compound	case	theory	remark	ground-state partial charge on Ta from Bader analysis [e]	Bader atomic charge q(Ta) in the core-hole final state, hole charge counted [e]	CLS_max − CLS_min for Ta 4f7/2 over like atoms (initial state) [eV]
adsorbate-free Ta(110)	surface Ta atom (bonded to 10 Ta, and to F of the adsorbate; level with the adsorbate-free surface's top heavy atom; one of 5 alike) beside reacted SiF4 (split into F3Si (on Ta) and F (on Ta)), coverage 0.81 per nm²	r²SCAN on r²SCAN+rVV10 geometries	other products may be lower	0.12	-0.53	0.26